Calculated properties

Formula & Space group & System & experimental value & Theory & Remark & Mean electron effective mass [electron masses] \\
\hline
LiCdP & #216 & on the lattice of LiZnP & - & revPBE & doubtful & 0.13 \\
Li$_2$MnV$_3$O$_8$ & #160 & -1.5% uniaxial strain along [0001] & - & DFT-PBE & doubtful: the gap is so narrow that the bands may be inverted & 1.65 \\
ordered Sn$_{0.75}$Ge$_{0.25}$O$_2$ & #47 & -1.5% biaxial strain in the (001) plane & - & DFT (LDA) & - & 0.18 \\
ordered MgSe$_{0.75}$S$_{1.25}$ & #1 & - & - & DFT (LDA) & - & 0.19 \\
magnesium chloride & - & ultrathin sheet & - & DFT-PBEsol & - & 0.39 \\
ordered SnS$_{0.5}$Se$_{1.5}$ & #164 & -1% biaxial strain in the (0001) plane & - & PBE+D3 & - & 0.33 \\
Sc2Sb2S3Te3 & Cm & - & - & DFT (LDA) & - & 2.86 \\
gallium arsenide & - & - & electron mass = 0.067 m_e (zinc blende, 0 K) & PBEsol+D3 & - & 0.03 \\
ordered Ge$_{0.2}$Si$_{0.8}$C & #156 & on the lattice of SnSi4C5 & - & DFT-PBEsol & - & 0.34 \\
ottemannite tin sesquisulfide & - & +3% biaxial strain in the (010) plane & - & DFT-r2SCAN & - & 0.80 \\
ordered Mo$_{0.5}$W$_{0.5}$S$_2$ & #187 & -0.8% biaxial strain in the (0001) plane & - & optB88-vdW & - & 0.58 \\
W4S7Te & Cm & +1.6% uniaxial strain along [100], other dimensions held & - & PBE+D3(BJ) & - & 0.63 \\